DFT results

Crystal; Space group; Case; Method; Remark; Result
HfZrO4; Pc; Mg on Hf's site next to a vacancy of O, polar orthorhombic phase, Hf and Zr in alternate (001) planes, charge +1, spin 1/2, on the O site with 2 Hf and 1 Zr at a mean 2.11 Å, about C1 symmetry, nucleus: Mg with 6 O at 2.06 to 2.31 Å, part of the defect, 2.21 Å from the atom with the most spin; DD-PBE0 on HSE06 geometries; "this charge is never the stable one; the isotropic part lacks core polarization"; "isotropic ²⁵Mg hyperfine coupling a 1.69 MHz; axial ²⁵Mg hyperfine coupling b (A∥ = a + 2b) -0.28 MHz"
reaction Ru(Me-amd)2(CO)2* → Ru(Me-amd)(CO)2* + Me-amd* on Ru(10-15) precovered with 1.8 Me-amd per nm²; -; 1.69 nm² cell, Me-amd: N,N'-dimethylacetamidinate; RPBE//rev-vdW-DF2; "the barrier may be far too high, as the path may not begin at the reactant's lowest pose; the top lies below the separated reactants or products"; energy of the transition state relative to the gas-phase reactant 0.92 eV
rutile GeO2; P42/mnm; Al on Ge's site next to interstitial H, charge 0, C1 symmetry, atom: the defect's Al, with 6 O as neighbours; r2SCAN; -; "single-atom (Einstein) wavenumber (stiffest axis, with all other atoms held) 528 cm-1; single-atom (Einstein) wavenumber (middle axis, with all other atoms held) 431 cm-1; single-atom (Einstein) wavenumber (softest axis, with all other atoms held) 397 cm-1"
surface step SiCl₄* → SiCl₃* + Cl* on the Ni termination of δ-Ni₂Si(100) (cell axes b < a < c) covered beforehand with 3.8 SiCl per nm²; -; 1.05 nm² surface supercell; harmonic transition-state theory on optB88-vdW//rev-vdW-DF2; "the same calculation in rev-vdW-DF2 missed its lab check on clean surfaces' barriers; any barrier to entering the layer is left out; the saddle is mainly another motion than the bond's breaking"; log10 of the reaction probability per collision from the gas (300 °C, if the layer doesn't block it) -0.2